Calculated properties

Calculations on a random alloy of Ga0.938V0.062N [P63mc] with r²SCAN yield a mean separation between nearest-neighbor gallium and nitrogen atoms of 1.95 Å and a mean separation between nearest-neighbor vanadium and nitrogen atoms of 1.98 Å. With r²SCAN, we obtain for a randomly mixed alloy of Ba3NbAsO8 [R-3m] a mean separation between nearest-neighbor niobium and oxygen atoms of 1.85 Å and a mean separation between nearest-neighbor arsenic and oxygen atoms of 1.70 Å. Calculations on a randomly mixed alloy of Ir0.375Ti0.625O2 [Pbca] with r²SCAN yield a mean separation between nearest-neighbor titanium and oxygen atoms of 1.97 Å and a mean separation between nearest-neighbor iridium and oxygen atoms of 1.99 Å. With r2SCAN+rVV10, we obtain for a randomly mixed alloy of CdSe0.371Te0.629 [F-43m] a mean separation between nearest-neighbor cadmium and tellurium atoms of 2.81 Å and a mean separation between nearest-neighbor cadmium and selenium atoms of 2.66 Å. Calculations on a randomly mixed alloy of Hf0.25V0.75B2 [P6/mmm] with r²SCAN yield a mean separation between nearest-neighbor vanadium and boron atoms of 2.34 Å and a mean separation between nearest-neighbor hafnium and boron atoms of 2.39 Å. Calculations on a randomly mixed alloy of Sc1.5Y0.5Si2O7 [C2/m] with r²SCAN yield a mean separation between nearest-neighbor yttrium and oxygen atoms of 2.25 Å and a mean separation between nearest-neighbor scandium and oxygen atoms of 2.13 Å. Calculations on a randomly mixed alloy of Sr0.25Ba0.75Cu2O2 [I4_1/amd] with r²SCAN yield a mean separation between nearest-neighbor barium and oxygen atoms of 2.79 Å and a mean separation between nearest-neighbor strontium and oxygen atoms of 2.64 Å. Calculations on a random alloy of SrGa3.6Al0.4O7 [C2/c] with r²SCAN yield a mean separation between nearest-neighbor gallium and oxygen atoms of 1.84 Å and a mean separation between nearest-neighbor aluminum and oxygen atoms of 1.77 Å. Calculations on a random alloy of InAs0.622Sb0.378 [F-43m] with r2SCAN+rVV10 yield a mean separation between nearest-neighbor indium and arsenic atoms of 2.65 Å and a mean separation between nearest-neighbor indium and antimony atoms of 2.80 Å. With r²SCAN, we obtain for a randomly mixed alloy of Ba3VAsO8 [R-3m] a mean separation between nearest-neighbor vanadium and oxygen atoms of 1.71 Å and a mean separation between nearest-neighbor arsenic and oxygen atoms of 1.69 Å. With r2SCAN+U, we obtain for a randomly mixed alloy of Sc0.25Fe0.75F3 [R-3c] a mean separation between nearest-neighbor iron and fluorine atoms of 1.94 Å and a mean separation between nearest-neighbor scandium and fluorine atoms of 2.01 Å. With r2SCAN+rVV10, we obtain for a randomly mixed alloy of Hg0.133Pb0.867Te [Fm-3m] a mean separation between nearest-neighbor lead and tellurium atoms of 3.25 Å and a mean separation between nearest-neighbor mercury and tellurium atoms of 3.18 Å. Calculations on a randomly mixed alloy of AuAlIn [Fm-3m] with r²SCAN yield a mean separation between nearest-neighbor gold and aluminum atoms of 2.66 Å and a mean separation between nearest-neighbor gold and indium atoms of 2.79 Å. With r²SCAN, we obtain for a random alloy of SrGa2Al2O7 [C2/c] a mean separation between nearest-neighbor gallium and oxygen atoms of 1.84 Å and a mean separation between nearest-neighbor aluminum and oxygen atoms of 1.77 Å. With r²SCAN, we obtain for a randomly mixed alloy of Ru0.125Zn0.875O [P6_3mc] (remark: Its Ru was calculated without spin, though such an ion may have a moment. In our three tests the state with spin was the lower, so these values may be a wrong state's) a mean separation between nearest-neighbor zinc and oxygen atoms of 1.98 Å and a mean separation between nearest-neighbor ruthenium and oxygen atoms of 2.10 Å. Calculations on a randomly mixed alloy of Ti0.262Ge0.738O2 [P4_2/mnm] with r²SCAN yield a mean separation between nearest-neighbor germanium and oxygen atoms of 1.89 Å and a mean separation between nearest-neighbor titanium and oxygen atoms of 1.95 Å. With r²SCAN, we obtain for a randomly mixed alloy of Hf0.25Ta0.75B2 [P6/mmm] a mean separation between nearest-neighbor tantalum and boron atoms of 2.45 Å and a mean separation between nearest-neighbor hafnium and boron atoms of 2.46 Å. Calculations on a randomly mixed alloy of Cu0.5Ni0.5WO4 [P2/c] with r2SCAN+U yield a mean separation between nearest-neighbor nickel and oxygen atoms of 2.07 Å and a mean separation between nearest-neighbor copper and oxygen atoms of 2.08 Å. With r²SCAN, we obtain for a randomly mixed alloy of Sr0.5Ba1.5CuO3 [Immm] a mean separation between nearest-neighbor barium and oxygen atoms of 2.74 Å and a mean separation between nearest-neighbor strontium and oxygen atoms of 2.65 Å. Calculations on a randomly mixed alloy of Zr5Si0.75Pt2.25 [P6_3/mcm] with r²SCAN yield a mean separation between nearest-neighbor zirconium and silicon atoms of 2.86 Å, a mean separation between nearest-neighbor zirconium and platinum atoms of 2.90 Å, an average first-neighbour Si–Si interatomic distance of 3.33 Å, a mean separation between nearest-neighbor silicon and platinum atoms of 3.39 Å and an average first-neighbour Pt–Pt interatomic distance of 3.15 Å. With r²SCAN, we obtain for a randomly mixed alloy of CdSiP1.5As0.5 [I-42d] a mean separation between nearest-neighbor cadmium and arsenic atoms of 2.63 Å, a mean separation between nearest-neighbor cadmium and phosphorus atoms of 2.57 Å, a mean separation between nearest-neighbor silicon and arsenic atoms of 2.35 Å and a mean separation between nearest-neighbor silicon and phosphorus atoms of 2.26 Å. With r²SCAN, we obtain for a randomly mixed alloy of In0.35Y0.65TaO4 [P2/c] a mean separation between nearest-neighbor yttrium and oxygen atoms of 2.28 Å and a mean separation between nearest-neighbor indium and oxygen atoms of 2.19 Å. With r²SCAN, we obtain for a random alloy of Mn0.5Zr0.5Pt3 [Pm-3m] a mean separation between nearest-neighbor manganese and platinum atoms of 2.80 Å and a mean separation between nearest-neighbor zirconium and platinum atoms of 2.82 Å. Calculations on a random alloy of V0.25Nb0.75B2 [P6/mmm] with r²SCAN yield a mean separation between nearest-neighbor vanadium and boron atoms of 2.39 Å and a mean separation between nearest-neighbor niobium and boron atoms of 2.42 Å. With r²SCAN, we obtain for a random alloy of Ti0.75Hf0.25B2 [P6/mmm] a mean separation between nearest-neighbor titanium and boron atoms of 2.41 Å and a mean separation between nearest-neighbor hafnium and boron atoms of 2.44 Å. With r²SCAN, we obtain for a randomly mixed alloy of Lu1.792Sc0.208O3 [Ia-3] a mean separation between nearest-neighbor scandium and oxygen atoms of 2.16 Å and a mean separation between nearest-neighbor lutetium and oxygen atoms of 2.23 Å. Calculations on a randomly mixed alloy of Zn0.743Hg0.257Te [F-43m] with r2SCAN+rVV10 yield a mean separation between nearest-neighbor mercury and tellurium atoms of 2.80 Å and a mean separation between nearest-neighbor zinc and tellurium atoms of 2.64 Å. Calculations on a randomly mixed alloy of Zr5Pt1.5Sb1.5 [P6_3/mcm] with r²SCAN yield a mean separation between nearest-neighbor zirconium and platinum atoms of 2.93 Å, a mean separation between nearest-neighbor zirconium and antimony atoms of 2.99 Å, an average first-neighbour Pt–Pt interatomic distance of 3.15 Å, a mean separation between nearest-neighbor platinum and antimony atoms of 3.46 Å and an average first-neighbour Sb–Sb interatomic distance of 3.44 Å. Calculations on a randomly mixed alloy of Bi0.5Lu0.5VO4 [I4_1/amd] with r²SCAN yield a mean separation between nearest-neighbor lutetium and oxygen atoms of 2.35 Å and a mean separation between nearest-neighbor bismuth and oxygen atoms of 2.43 Å. With r²SCAN, we obtain for a randomly mixed alloy of Cu2Cd0.5Mn0.5SnS4 [I-42m] a mean separation between nearest-neighbor cadmium and sulfur atoms of 2.54 Å and a mean separation between nearest-neighbor manganese and sulfur atoms of 2.42 Å. Calculations on a randomly mixed alloy of V3Si0.5Ir0.5 [Pm-3n] with r²SCAN yield a mean separation between nearest-neighbor vanadium and silicon atoms of 2.63 Å and a mean separation between nearest-neighbor vanadium and iridium atoms of 2.65 Å. With r2SCAN+U, we obtain for a randomly mixed alloy of NiRh0.5Mn0.5F6 [R-3] a mean separation between nearest-neighbor manganese and fluorine atoms of 1.82 Å and a mean separation between nearest-neighbor rhodium and fluorine atoms of 1.92 Å.